DFT results

| compound | symmetry | case | functional | remark | result |
|---|---|---|---|---|---|
| amorphous Ta2O5 with 4.7 OH per nm² | - | MoO2Cl2 adsorbed, 1.27 nm² cell | r²SCAN+rVV10 | includes a surface proton's move; one patch of a glass that a learned potential made; the slab has a lower form | change in the cell's dipole moment on adsorption (positive if its positive end points outward) -1.13 e Å; zero-point correction to the adsorption energy 0.05 eV; harmonic entropy of adsorption (250 °C, 1 bar) -205 J/(mol K) |
| a-BN (sp²) | - | one NH3 molecule, bottleneck of one cell, ring = 8 B + 8 N, d(bottleneck center–nearest atom) = 2.24 Å in the unperturbed host, guest–host d_min = 2.07 Å for H···N | r²SCAN on r²SCAN+rVV10 geometries | not checked against measurements; the glass is a bond-switching model; for the intact gas, which may also react with the glass; a lower path may be missing | barrier to permeation (highest point of the easiest path through the glass, relative to the free gas) 1.71 eV; barrier to diffusion (highest point of the easiest path through the glass, relative to the lowest site) 2.60 eV |
| Al3 Sc1 | Pm-3m | unsupported nanowire of diameter 1.16 nm with its axis along [110], made, modeled as a periodic Al27Sc9 cell of 36 atoms | r²SCAN | not checked against measurements | excess energy over the bulk crystal (0 K) 0.578 eV/atom; excess energy per nominal surface area (0 K) 1.58 J/m² |
| loss of one F atom from adsorbed SiH2F to the Mo(321) surface, leaving SiH2* and F* | - | - | rev-vdW-DF2 | this method missed its lab check | activation barrier from the adsorbed reactant 0.67 eV |
| Hf1 O2 | Pca2_1 | nitrogen dopant on an oxygen site, lowest-energy configuration for each charge state | DD-r²SCAN | not checked against measurements | relaxation volume (charge +1, Fermi level at the valence band top) 4.6 Å³; relaxation volume (charge +1, Fermi level at the conduction band bottom) 6.4 Å³; slope of the formation energy with tensile biaxial strain in the (001) plane (charge +1, Fermi level at the valence band top) -44 meV/%; slope of the formation energy with tensile strain under uniaxial stress along [100] (charge +1, Fermi level at the valence band top) 28 meV/% |
| Ru(tmm)(CO)3 adsorbed on Ru(10-15) | - | tmm: trimethylenemethane | r²SCAN+rVV10//rev-vdW-DF2 | the same calculation in rev-vdW-DF2 missed its lab check on binding energies | harmonic free energy of adsorption at 10 Pa (200 °C) -4.04 eV; harmonic free energy of adsorption at 10 Pa (300 °C) -3.74 eV; harmonic free energy of adsorption at 10 Pa (400 °C) -3.44 eV |
| Sn-alloyed polar Pca2₁ HfO2 with Sn on 12.5% of cation sites | - | no applied stress, random alloy modelled by one Hf28Sn4O64 SQS, single-domain, axis convention: 1 the longest axis, 3 parallel to P on the fluorite-referenced branch | r²SCAN | not checked against measurements | elastic constant C11 265 GPa; elastic constant C22 395 GPa; elastic constant C33 380 GPa; elastic constant C23 115 GPa; elastic constant C13 51 GPa; elastic constant C12 102 GPa |
| Si(100)-(2×1), with one H on each dimer atom | - | band of the Si-H stretch of SiH bonded to three Si (4 modes per cell) at the reacting site after the step Si-H* + MoCl5 → Si-MoCl4* + HCl, 1.2 nm² cell | GGA-PBEsol | the product may have lower forms | harmonic wavenumber (intensity-weighted mean) 2108 cm-1 |
| reaction CH2OH* → CH2* + OH* on Ru/Si-terminated CsCl-type RuSi(110) | - | - | harmonic transition-state theory on r²SCAN+rVV10//rev-vdW-DF2 | the same calculation in rev-vdW-DF2 missed its lab check on barriers | log10 of the forward rate constant in s⁻¹ (200 °C) 8.6; log10 of the forward rate constant in s⁻¹ (300 °C) 9.4; log10 of the forward rate constant in s⁻¹ (400 °C) 9.9; log10 of the backward rate constant in s⁻¹ (300 °C, per site at unit coverages) 3.5 |
| the gas-phase dissociative ionization e⁻ + AsH2(NHtBu) → AsH(NHtBu)⁺ + H + 2 e⁻ | - | - | ωB97M-V//ωB97X-D3(BJ) | not checked against measurements | thermochemical threshold energy at 0 K 9.55 eV |
| Mo_2 cluster on 1L-MoSe2 | - | most stable structure located, not reacted with the substrate | GGA-PBEsol | the same calculation in r2SCAN+rVV10 missed its lab check; rests on an intact structure that is metastable against reacting with the surface | binding energy per atom against isolated adatoms (positive if bound) 1.72 eV; energy to detach one atom as an isolated adatom 3.45 eV; energy per atom relative to the bulk metal 4.12 eV; binding energy per atom against free atoms (positive if bound) 3.00 eV |
| gaseous SeH(NHMe)⁻ | - | doublet, in loosely held pieces, anion of: hydrido(methylamido)selenium | ωB97X-D3(BJ) | - | shortest Se-H distance 1.470 Å; Se-N distance 3.602 Å |